DFT results

rhombohedral Mg3WO6 (space group R-3), temperature: 300, grain: 20, mass of: Mg, mass: 54.9 / Boltzmann equation in r2SCAN+U, with Mg's mass set to 54.9 / interband tunnelling share of the lattice thermal conductivity at 300 K (Boltzmann equation, r²SCAN+U, modified mass for one element): 20.80 % / 4ph share of the total scattering rate of heat-carrying phonons at 300 K (r2SCAN+U phonon BTE, mass substitution on one element): 8.0 % / phonon mean free path at 50% cumulative lattice thermal conductivity at 300 K (BTE, r2SCAN+U, one element's mass changed): 28.7 nm / κL along a at 300 K (r2SCAN+U BTE, one element's mass changed): 3.30 W/mK / b-axis lattice thermal conductivity κl at T = 300 K from Boltzmann transport theory in r2SCAN+U, with one element assigned a different mass: 3.30 W/mK / κL along c at 300 K (r2SCAN+U BTE, modified mass for one element): 2.90 W/mK
Ga2UO6 (space group P-31m), temperature: 300, grain: 20, mass of: Ga, mass: 52.0 / Boltzmann equation in r2SCAN+U, with Ga's mass set to 52 / interband tunnelling share of the lattice thermal conductivity at 300 K (Boltzmann equation, r²SCAN+U, modified mass for one element): 4.15 % / 4ph share of the total scattering rate of heat-carrying phonons at 300 K (r2SCAN+U phonon BTE, mass substitution on one element): 2.7 % / phonon mean free path at 50% cumulative lattice thermal conductivity at 300 K (BTE, r2SCAN+U, one element's mass changed): 59.9 nm / κL along a at 300 K (r2SCAN+U BTE, one element's mass changed): 13.21 W/mK / b-axis lattice thermal conductivity κl at T = 300 K from Boltzmann transport theory in r2SCAN+U, with one element assigned a different mass: 13.21 W/mK / κL along c at 300 K (r2SCAN+U BTE, modified mass for one element): 14.37 W/mK
orthorhombic CsCuO2 (space group Cmcm), temperature: 300, mass of: Cs, mass: 23.0 / Boltzmann equation in r2SCAN+U, with Cs's mass set to 23 / interband tunnelling share of the lattice thermal conductivity at 300 K (Boltzmann equation, r²SCAN+U, modified mass for one element): 6.29 % / 4ph share of the total scattering rate of heat-carrying phonons at 300 K (r2SCAN+U phonon BTE, mass substitution on one element): 18.0 % / phonon mean free path at 50% cumulative lattice thermal conductivity at 300 K (BTE, r2SCAN+U, one element's mass changed): 8.2 nm / κL along a at 300 K (r2SCAN+U BTE, one element's mass changed): 1.41 W/mK / b-axis lattice thermal conductivity κl at T = 300 K from Boltzmann transport theory in r2SCAN+U, with one element assigned a different mass: 1.55 W/mK / κL along c at 300 K (r2SCAN+U BTE, modified mass for one element): 10.47 W/mK
GaVO4 (space group Cmcm), temperature: 300, mass of: Ga, mass: 52.0 / Boltzmann equation in r2SCAN+U, with Ga's mass set to 52 / interband tunnelling share of the lattice thermal conductivity at 300 K (Boltzmann equation, r²SCAN+U, modified mass for one element): 2.74 % / 4ph share of the total scattering rate of heat-carrying phonons at 300 K (r2SCAN+U phonon BTE, mass substitution on one element): 3.7 % / phonon mean free path at 50% cumulative lattice thermal conductivity at 300 K (BTE, r2SCAN+U, one element's mass changed): 46.3 nm / κL along a at 300 K (r2SCAN+U BTE, one element's mass changed): 16.45 W/mK / b-axis lattice thermal conductivity κl at T = 300 K from Boltzmann transport theory in r2SCAN+U, with one element assigned a different mass: 12.57 W/mK / κL along c at 300 K (r2SCAN+U BTE, modified mass for one element): 11.73 W/mK